Simulation summary

With WC, we obtain for AgGeNS in C2/c, No. 15 (remark: doubtful) a hole mass (harmonic mean over directions) of 1.946 m_e.